adsorbed TiCl4 on clean CoSi2(111) with a Si–Co–Si triple layer as the outermost layer, undissociated, 0.91 molecules/nm² / rev-vdW-DF2 (remark: at best metastable, as a reacted form is lower in r2SCAN+rVV10) / shortest bond from adsorbate Ti to surface Co: 2.42 Å